DFT results

According to HSE, Sr on La's site next to interstitial H in rhombohedral LaAlO3 [R-3c] has a (+/0) thermodynamic transition level above the valence band edge of 0.09 eV, a (+/0) thermodynamic transition level below the conduction band edge of 5.37 eV, a (0/2-) thermodynamic transition level above the valence band edge of 4.48 eV and a (0/2-) thermodynamic transition level below the conduction band edge of 0.98 eV.

According to r2SCAN+rVV10 with HSE06 band edges, Se on Cl's site in ScOCl [Pmmn] (remark: further charges may be stable) has a (3+/+) thermodynamic transition level above the valence band edge of 1.04 eV and a (3+/+) thermodynamic transition level below the conduction band edge of 4.96 eV.